First-principles data

With r2SCAN+rVV10, we obtain for BaZn2SnBi in P4/nmm a formation energy of -0.5 eV per atom.
Calculations on gadolinium scandate (GdScO₃) in Imma, orthorhombic with r²SCAN yield a formation energy of -3.7 eV per atom.